{"compound": "Sc₅Ge₄", "space_group": "No. 64", "method": "DFT-r2SCAN", "magnetic moment [μB/atom]": 0.0}
{"compound": "NbSe₅", "space_group": "No. 63", "method": "r2SCAN+D4, for the best-conducting or the mean polarisation", "remark": "above a zero of ε1 at 2.26 eV that is too damped to count", "lowest plasmon energy ħω_p (highest-conductivity or averaged polarization) [eV]": 7.58}
{"compound": "(101)-oriented SmAsTe surface", "space_group": "No. 62", "method": "r2SCAN+rVV10", "surface energy σ [J/m2]": 0.9}
{"compound": "cubic double perovskite Ba₂YIrO₆", "method": "DFT-r2SCAN", "bulk modulus B [GPa]": 153}
{"compound": "Fe6IrSi", "space_group": "P4/mmm", "method": "DFT-r2SCAN", "bulk modulus B [GPa]": 167}
{"compound": "Al2GeS", "space_group": "I-42d", "method": "DFT-r2SCAN", "hydrostatic piezoelectric strain constant [pC/N]": 0.0, "largest shear piezoelectric strain constant [pC/N]": 4.4, "k²_max (thickness-shear mode) [%]": 0.9}
{"compound": "(112̄0)-oriented Fe₅Ge surface", "space_group": "No. 164", "method": "DFT-r2SCAN", "WF [eV]": 4.7}
{"compound": "BaGa₂O₃S", "space_group": "No. 44", "method": "r2SCANh", "calculated direct gap E_g^dir [eV]": 4.35, "calculated band gap with SOC [eV]": 4.35, "D_calc [g/cm^3]": 4.87, "decomposition energy ΔE_d (compound minus competing phases) [meV/atom]": 17}